Crystal; Space group; Case; Theory; Remark; Result
clean (0001) facet of hexagonal La2O3; -; band of the umbrella of CH3 bonded to Si (3 modes per cell) at the reacting site after the step SiMe3(NMe2) → SiMe3* + NMe2*, 1.2 nm² cell; PBEsol; "not checked against measurements; the product may have lower forms; rough, from few k-points"; infrared intensity (per cell, summed over both in-plane directions) 74 km/mol
monoclinic gallium sesquioxide; -; vacant Ga site paired with a substitutional S impurity at the O site (Va_Ga–S_O), charge 0, spin 1/2, on the Ga site with 4 O at a mean 1.84 Å and the O site with 3 Ga at a mean 1.87 Å, about C1 symmetry, nucleus: Ga with 6 O at 1.93 to 2.05 Å, 3.08 Å from the atom with the most spin; DD-PBE0 on HSE06 geometries; a lower, rearranged state exists; "quadrupole coupling eQVzz/h of ⁶⁹Ga 13.7 MHz; net spin on the atom (in its Voronoi cell) 0.004 electrons"
reaction HI* → H* + I* on Al/Cu-terminated η2-CuAl(001) (axes b < c < a); -; -; optB88-vdW//rev-vdW-DF2; not checked against measurements; reaction energy (each species adsorbed separately) -1.85 eV
ZrO2(-111) (monoclinic, hydroxylated, bridging OH at 4.5 nm⁻²); -; "surface O atom (bonded to H and Zr; 0.8 Å above the adsorbate-free surface's top heavy atom) beside intact adsorbed Ti(NMe2)4, coverage 0.75 per nm²"; r²SCAN on r²SCAN+rVV10 geometries; a bond of the surface opens; "Bader charge of O (ground state) -1.27 e; Bader charge of O (with the core hole, counting its charge) -0.84 e"
NbSi2; P6222; Rh migration by the vacancy mechanism, on Si's site, paired with a vacancy of Si, rich limits set by the pure elements or spontaneous vacancies, ignoring other compounds; PBEsol on r²SCAN geometries; "the same calculation in r2SCAN missed its lab check; diffusion in real samples may be far faster"; "activation energy of diffusion with equilibrium vacancies (Nb-rich) 2.30 eV; activation energy of diffusion with equilibrium vacancies (Si-rich) 3.29 eV"
amorphous In-Ga-Zn oxide (In:Ga:Zn = 3:2:1); -; "O atom (bonded to 2 In and 1 Ga; 3.97 Å from the defect) at an O vacancy (charge 0; the missing O was bonded to 1 In, 1 Ga and 1 Zn; nearest metals In at 1.8 Å, Ga at 2.5 Å, Zn at 2.6 Å, Zn at 2.7 Å and In at 3.3 Å)"; LAK on r²SCAN geometries; "such values missed their lab check; a learned potential made the glass; it may ionize in a larger cell"; quadrupole coupling C_Q of ¹⁷O 3.41 MHz
amorphous In-Zn oxide (In:Zn = 2:1); -; O atom (bonded to 2 In and 2 Zn at 1.94 to 2.17 Å), defect-free, quenched sample 8; HSE06 on r²SCAN geometries; "such values missed their lab check; a learned potential made the glass"; quadrupole coupling C_Q of ¹⁷O 2.31 MHz
amorphous In-Ga mixed oxide with a molar In-to-Ga ratio of 1:5; -; Ga atom (bonded to 5 O at 1.85 to 2.10 Å), defect-free, quenched sample 6; r²SCAN; "such values missed their lab check; a learned potential made the glass"; "quadrupole coupling C_Q of ⁷¹Ga -20.3 MHz; field-gradient asymmetry η 0.51"
parallel bilayer of H-WTe2 on PtS2 in AbC BcB stacking; -; sites lettered from the bottom, anions in capitals, strained to a common lattice; optB86b-vdW; "not checked against measurements; sensitive to the choice of valence shells"; "energy relative to AbC AbA stacking -13.64 meV per unit cell; interlayer spacing between the facing atomic planes 3.150 Å"
reaction AlH(CH3)2* → AlH(CH3)* + CH3* on Al-terminated Al3Ti(110) precovered with 3.6 N(CH3)2 per nm²; -; 1.4 nm² cell; optB88-vdW//rev-vdW-DF2; "the same calculation in rev-vdW-DF2 missed its lab check on clean surfaces' barriers; the saddle has no imaginary mode on a rigid slab; the layer rearranges into a higher form than its reference, and a lower one may exist; it binds differently on the clean surface; the clean surface's value is doubtful"; energy of the transition state less that on the clean surface, both relative to the gas 0.33 eV
Si–H bond of the SiGe model cluster Si(GeH3)3–H oxidized by aqueous H2O2 in the presence of HF; -; 3 further explicit waters, etchant at 1 mol/L, its parts already together, one-step oxidation; ωB97M-V/C-PCM//B3LYP-D4; this method missed its lab check; "Gibbs energy of the reactant complex relative to the separated reactants (25 °C) 39.6 kJ/mol; Gibbs energy of the transition state relative to the separated reactants (Si-O forms, H-O forms, Si-H breaks, O-O breaks and 4 H transfers, 25 °C) 149.1 kJ/mol; Gibbs energy of the product complex relative to the separated reactants (25 °C) -378.4 kJ/mol"
reaction SiH3CH3* → SiH2CH3* + H* on Si-terminated MnP-type RhSi(011) (axes b < a < c) precovered with 8.8 CH3 per nm²; -; 1.58 nm² cell; r²SCAN+rVV10//rev-vdW-DF2; "the same calculation in rev-vdW-DF2 missed its lab check on clean surfaces' barriers; the layer has a lower arrangement that the search missed; the barrier may be too high, as the path starts above the reactants' lowest state; counts from the reactant's rearranged layer; the top may be too high, as its layer is in a higher form than the reactant's; the search may have missed a lower arrangement of the layer; it binds differently on the clean surface"; energy of the transition state less that on the clean surface, both relative to the gas 1.47 eV
Sc in place of one Rh atom 4.3 Å below the Al/Rh-terminated RhAl(110) surface; -; -; BEEF-vdW on rescaled rev-vdW-DF2 geometries; the same calculation in rev-vdW-DF2 missed its lab check on pure metals; substitution energy (Sc taken from solid Sc, Rh returned to solid Rh) 2.30 eV
gaseous CrO2(NMe2)2; -; name: bis(dimethylamido)dioxochromium; ωB97X-D3(BJ); -; "Cr-O distance (center to ligand) 1.556 Å; Cr-N distance (center to ligand) 1.794 Å; N-Cr-N angle 109 degrees; N-Cr-O angle 108 degrees; O-Cr-O angle 117 degrees"
amorphous oxide with a metal composition of In:Ga:Zn = 2:1:2; -; "O atom (of a hydroxyl; neighbours Zn at 1.93 Å (which has 4 O), Zn at 1.96 Å (4 O); H at 0.985 Å; 0.99 Å from the defect) at interstitial H (charge -1; as a hydroxyl; nearest metals Zn at 2.4 Å, In at 2.5 Å, Zn at 2.6 Å, Zn at 3.0 Å and In at 3.0 Å)"; HSE06 on r²SCAN geometries; "such values missed their lab check; a learned potential made the glass; it may ionize in a larger cell; metals trap two of the electrons, and in HSE06 such forms are almost never as stable as charge +1; includes a lasting rearrangement of the glass; the sign means little, as η is near 1"; "quadrupole coupling C_Q of ¹⁷O 5.91 MHz; field-gradient asymmetry η 1"
HCOOH adsorbed on the Rh (100) facet; -; -; r²SCAN+rVV10//rev-vdW-DF2; the same calculation in rev-vdW-DF2 missed its lab check on binding energies; "harmonic free energy of adsorption at 10 Pa (200 °C) 0.19 eV; harmonic free energy of adsorption at 10 Pa (300 °C) 0.43 eV; harmonic free energy of adsorption at 10 Pa (400 °C) 0.67 eV"